| Formula | Symmetry | Case | Theory | Remark | Lowest stable charge state [e] |
|---|---|---|---|---|---|
| C-type yttrium sesquioxide | - | N_O–V_O pair | HSE06 | shallow levels aren't counted | -2 |
| alpha-quartz silicon(IV) oxide | - | Zr_Si–Cu_i pair | HSE06 | the host may rearrange around Zr_Si–Cu_i(-1); shallow levels aren't counted | -1 |
| monoclinic hafnium(IV) oxide | - | Ba_Hf–Ta_Hf pair | HSE06 | shallow levels aren't counted | -3 |
| monoclinic ZrO2 | P21/c | Mg on Zr's site next to Si on Zr's site | HSE06 | some electrons of Mg_Zr–Si_Zr(-3) may be the host's own; shallow levels aren't counted | -3 |